Computed values

| crystal | space group | theory | shear modulus [GPa] | Young's modulus [GPa] | experimental value |
|---|---|---|---|---|---|
| hexagonal tantalum nickel boride Ta₄Ni₃B₂ | P-62m | r2SCAN meta-GGA | 103 | 269 | - |
| cubic Hf₂IrZn intermetallic | Fm-3m | r2SCAN meta-GGA | 37 | 102 | - |
| monoclinic tantalum nitride Ta₃N | C2/c | r2SCAN meta-GGA | 114 | 299 | - |
| hexagonal zirconium beryllium boride Zr₃BeB₅ | P-62m | r2SCAN meta-GGA | 218 | 491 | - |
| hexagonal molybdenum carbide Mo₇C₃ | P6₃ | r2SCAN meta-GGA | 153 | 392 | - |
| orthorhombic CsY₃ThNi₃C₉ | Pmn2₁ | r2SCAN meta-GGA | 40 | 106 | - |
| orthorhombic vanadium aluminum carbide V₅AlC₂ | Immm | r2SCAN meta-GGA | 106 | 274 | - |
| rhombohedral ordered HgIn₀.₂₅Ga₁.₇₅O₄ | R-3m | r²SCAN+rVV10 | 49 | 136 | - |
| Ta2N3F | P-1 | r2SCAN meta-GGA | 90 | 238 | - |
| rhombohedral tantalum chromium germanide Ta₂Cr₃Ge | R-3m | r2SCAN meta-GGA | 137 | 348 | - |
| L12 Zr₃Al | - | r2SCAN meta-GGA | 59 | 149 | Young's modulus 135 GPa (L1_2) |
| tetragonal ordered Hf₀.₈₇₅Zr₀.₁₂₅O₂ | I-4m2 | r2SCAN meta-GGA | 64 | 174 | - |
| tetragonal tantalum cobalt silicide Ta₈CoSi₃ | P4/nnc | r2SCAN meta-GGA | 145 | 360 | - |
| monoclinic platinum tin oxide PtSn₃O₈ | P2/m | r2SCAN meta-GGA | 95 | 250 | - |
| tetragonal LaRuSiF | P4/nmm | r2SCAN meta-GGA | 61 | 155 | - |
| tetragonal neodymium magnesium silicide NdMg₂Si₂ | P4/mmm | r2SCAN meta-GGA | 54 | 129 | - |
| PdHf3O8 | Pnc2 | r2SCAN meta-GGA | 71 | 186 | - |
| orthorhombic ScTi₃V₄W₄B₈C₄ | Pmm2 | r2SCAN meta-GGA | 197 | 479 | - |
| tetragonal indium zirconium tin telluride InZr₂SnTe₂ | P-4m2 | r2SCAN meta-GGA | 60 | 146 | - |
| monoclinic HfTa₃Ni₃Al₅ intermetallic | Cm | r2SCAN meta-GGA | 117 | 288 | - |
| hexagonal HoZrPt intermetallic | P-62m | r2SCAN meta-GGA | 21 | 60 | - |
| MgVSiO4 | Imma | r2SCAN meta-GGA | 116 | 292 | - |
| V2MnFe | Fm-3m | r2SCAN meta-GGA | 95 | 223 | - |
| orthorhombic tantalum nickel phosphide Ta₄NiP | Pmc2₁ | r2SCAN meta-GGA | 90 | 240 | - |